DFT results

- NaAcSb₂Te [No. 129]: r2SCAN+rVV10 share of sunlight that a flat surface absorbs 44 %, plasmonic quality −ε1/ε2 at 1064 nm 2.47, reflectance at 1064 nm 68 %, transmittance of daylight through a film 10 nm thick 70 %, contrast of the reflectance between polarisations at 1064 nm 67 points
- Nb2Se3 [P21/m]: r²SCAN share of sunlight that a flat surface absorbs 59 %, transmittance of daylight through a film 200 nm thick 0.0 %, reflectance at 633 nm 39 %, plasmonic quality −ε1/ε2 at 633 nm 0.00, contrast of the reflectance between polarisations at 633 nm 3 points
- Zr₂S [No. 58]: r2SCAN+rVV10 share of sunlight that a flat surface absorbs 43 %, plasmonic quality −ε1/ε2 at 633 nm 0.00, reflectance at 633 nm 55 %, transmittance of daylight through a film 10 nm thick 22 %, contrast of the reflectance between polarisations at 633 nm 5 points, ratio of the second-greatest to the greatest of the three principal plasma energies 0.66
- PbNbS₂ [No. 194]: r²SCAN share of sunlight that a flat surface absorbs 52 %, plasmonic quality −ε1/ε2 at 633 nm 0.00, reflectance at 633 nm 37 %